Simulation summary

transition-state theory on rev-vdW-DF2//r²SCAN+rVV10 predicts that the reaction [C11H26NSi]* + Hf(NMe2)4 → NMe2* + [C11H26NSi]Hf(NMe2)3* (Hf(NMe2)4 = tetrakis(dimethylamido)hafnium) at a full inhibitor layer of (dimethylamino)dimethyl(octyl)silane (bound by SiMe2(nOct)(NMe2) → SiC12H28N* + ½ H2; 1.9 per nm²), less one molecule per cell, on Ru (0001), bare (in-plane cell area 1.57 nm², pressure of the gas 10 Pa) (remark: not checked against measurements; from a constrained structure, not a true saddle; the reference layer relaxed to a lower form; with estimated vibrations) has a log10 k<sub>fwd</sub> (k<sub>fwd</sub> in s⁻¹, adsorbed reactant) at 250 °C of -16.2.
transition-state theory on rev-vdW-DF2//r²SCAN+rVV10 predicts that the reaction [C2H5S]* + Ru(tmm)(CO)3 → [C2H5S]Ru(tmm)(CO)2* + CO (Ru(tmm)(CO)3 = tricarbonyl(trimethylenemethane)ruthenium) at a full inhibitor layer of diethyl sulfide (bound by Et2S → C2H5S* + C2H5*; 2.2 per nm²) on bare TiN(100) (1.78 nm² cell, gas at 10 Pa) (remark: not checked against measurements; a higher saddle may lie on the way; an unconfirmed saddle; its electronic state is in doubt; other bonds change too; the separated products may be too high; with estimated vibrations) has a log10 of the net turnover frequency in s⁻¹ at 150 °C, neglecting competing reactions of -14.5, a log10 of the net turnover frequency in s⁻¹ at 250 °C, neglecting competing reactions of -12.2 and a log10 of the net turnover frequency in s⁻¹ at 350 °C, neglecting competing reactions of -10.6.
transition-state theory on rev-vdW-DF2//r²SCAN+rVV10 predicts that bis(ethylcyclopentadienyl)ruthenium adsorbed on a full inhibitor layer of (dimethylamino)trimethylsilane (bound by SiMe3(NMe2) → SiMe3(NMe2)*; 0.9 per nm²) on F-terminated amorphous Al<sub>2</sub>O<sub>3</sub> (7.2 F nm⁻²) (cell footprint 1.11 nm²) (remark: not checked against measurements; crowded by its periodic images; one patch of a glass that a learned potential made; the slab has a lower form; with estimated vibrations) has an Arrhenius activation energy of molecular desorption at 250 °C of 0.87 eV, a log10 k<sub>des</sub> (k<sub>des</sub> in s⁻¹) for desorption of the intact molecule at 150 °C of 7.8, a log10 k<sub>des</sub> (k<sub>des</sub> in s⁻¹) for desorption of the intact molecule at 250 °C of 9.8 and a log10 k<sub>des</sub> (k<sub>des</sub> in s⁻¹) for desorption of the intact molecule at 350 °C of 11.2.
transition-state theory on r²SCAN+rVV10 gives the reaction O-H* + Ni(dmap)2 → O-Ni(dmap)* + Hdmap (Ni(dmap)2 = bis(1-dimethylamino-2-propoxo)nickel) at a full inhibitor layer of (dimethylamino)trimethylsilane (bound by SiMe3(NMe2) + H* → SiC3H9* + C2H7N; 2.8 per nm²), less one molecule per cell, on amorphous SiO<sub>2</sub> film surface with an areal OH density of 4.1/nm² (in-plane cell area 1.45 nm², pressure of the gas 10 Pa) (remark: not checked against measurements; no saddle was found; one patch of a glass that a learned potential made; the products lie above the transition state; the slab has a lower form; with estimated vibrations) a log10 of the net turnover frequency in s⁻¹ at 150 °C, neglecting competing reactions of -3.0, a log10 of the net turnover frequency in s⁻¹ at 250 °C, neglecting competing reactions of -1.4 and a log10 of the net turnover frequency in s⁻¹ at 350 °C, neglecting competing reactions of -0.3.